1. Sn₂GaAu (space group R3m): r2SCAN first-neighbor distance r(Au–Sn) 2.83 Å, first-neighbor distance r(Au–Ga) 2.86 Å
2. Ga₄Mg₂Sr (space group Immm): r2SCAN unscreened plasma frequency 4.83 eV, root-mean-square Fermi velocity 7.42 ×10⁵ m/s, ρ·λ 16.7 ×10⁻¹⁶ Ω m², minimum plasma frequency 3.89 eV, maximum Drude plasma frequency 5.43 eV, electrical resistivity times electron mean free path (ρ·λ) for transport along the best axis 13.2 ×10⁻¹⁶ Ω m²
3. VPbLiCl₆ (space group P312): r2SCAN+U centroid of the occupied Cl 3p PDOS (E_VBM = 0) -2.25 eV
4. NiSrBaGe (space group R3m): r2SCAN+rVV10 average volume per atom 33.1 A^3/atom
5. Ga₃IrNi₂Ti₃ (space group P6̄2m): r2SCAN Curie point temperature 62 K, mean-field transition temperature TMF 99 K, Curie-Weiss temperature θCW 99 K, magnon bandwidth 171 meV
6. Al₃PtZr₂ (space group P6₃/mmc): r2SCAN Zr spin moment magnitude (with SOC) 0.30 μB
7. ZnPt₄Mn₃ (space group Pmmm): r2SCAN product of resistivity and electron mean free path along the least favourable axis 36.2 ×10⁻¹⁶ Ω m², charge-current spin polarization Pj -2 %
8. Sn₃ZnSr₂ (space group Pmm2): r2SCAN volume-normalized absorption cross section of a small nanosphere in water (400–700 nm) 13 μm²/μm³, volume-normalized absorption cross section of a small nanosphere in water (700–1350 nm) 11 μm²/μm³
9. Pu3Zn22 (space group I41/amd): r2SCAN Zn–Zn nearest-neighbor distance 2.52 Å, first-neighbor distance r(Pu–Zn) 3.04 Å
10. SnSi₂Te₆ (space group C2/c): r2SCAN+rVV10 Sn-site Vzz -7.35 ×10²¹ V/m², EFG asymmetry parameter η at the Sn site 0.18, Si-site Vzz 0.53 ×10²¹ V/m², EFG asymmetry parameter η at the Si site 0.68
11. Zn₄HfY (space group Pmmm): r2SCAN average volume per atom 18.0 A^3/atom
12. Bi5CoFe4O15 (space group P1): r2SCAN+U shifted to the HSE06 gap direct optical absorption onset E_onset at 1 μm⁻¹ 3.32 eV, calculated energy difference ΔE (absorption onset minus band gap) 0.21 eV, direct optical absorption onset E_onset at 10 μm⁻¹ 3.44 eV, absorption coefficient at 589 nm from direct transitions 0.00 per μm, ideal solar cell efficiency for a 0.5 μm thick absorber with direct absorption only 2.2 %
13. PaHgLiCl₆ (space group P3̄1c): HSE06 calculated smallest valence-to-conduction band separation at the same k-point 2.02 eV, bandgap calculated with spin–orbit coupling (SOC) 1.86 eV, calculated direct gap Eg,dir with spin-orbit coupling included 1.86 eV
14. tau-boride Ni₂₁Hf₂B₆: r2SCAN average volume per atom 9.9 A^3/atom
15. AgRb₂BrF₃ (space group Amm2): r2SCAN Rb 4p orbital occupancy per atom 6.0, centroid of the occupied Rb 4p PDOS (E_VBM = 0) -9.18 eV, Ag 4d orbital occupancy per atom 9.4, centroid of the occupied Ag 4d PDOS (E_VBM = 0) -3.48 eV, Br 4p orbital occupancy per atom 5.5, centroid of the occupied Br 4p PDOS (E_VBM = 0) -1.33 eV
16. Fr2MnVS4 (space group C2/c): r2SCAN+rVV10 magnetic moment per atom 0.00 μB/atom
17. Ru₄Sc₅La (space group P4/mmm): r2SCAN Ru 4d orbital occupancy per atom 7.6, occupied Ru 4d band center relative to the Fermi level -1.79 eV
18. ScCaNaF₆ (space group P4₂nm): HSE06 calculated smallest valence-to-conduction band separation at the same k-point 9.25 eV, bandgap calculated with spin–orbit coupling (SOC) 9.25 eV
19. Li2SrSiSe4 (space group I-42m): r2SCAN Li-site Vzz 0.169 ×10²¹ V/m², EFG asymmetry parameter η at the Li site 0.00, Li quadrupolar coupling magnitude 0.164 MHz, maximum lithium nuclear quadrupole resonance (NQR) frequency 0.082 MHz, Sr-site Vzz -1.14 ×10²¹ V/m², EFG asymmetry parameter η at the Sr site 0.00
20. Ag₂Ni₃HP₃O₁₂ (space group Ima2): r2SCAN+U ΔE to next VB (same spin) 0.05 eV
21. Ca₂Ba₂P₂S (space group I4/mmm): r2SCAN+rVV10 electron effective mass for density of states calculations 0.43 mₑ, conduction band effective density of states Nc at 300 K 7.2e+18 cm^-3, energy of the next conduction band above the lowest one 0.87 eV, hole effective mass 0.78 mₑ, effective hole mass for density of states calculations 2.2 mₑ, effective density of states in the valence band at 300 K 8.3e+19 cm^-3
22. Zn₁₁Yb (space group I4₁/amd): r2SCAN real part ε1 of the complex permittivity for 633 nm light -8.9, Im(ε) at 633 nm 46
23. Na2Pb2MgO6 (space group C2/m): r2SCAN m*h,b 2.5 mₑ, hole effective mass at 7° from [101] 4.7 mₑ, hole effective mass at 5° from [101̄] 13 mₑ
24. Ga₃RhMg₃ (space group C2/m): r2SCAN incompressibility 61 GPa